PbZr3O7 (P21/m)
functional: HSE06 hybrid DFT
computed bandgap: 4.26 eV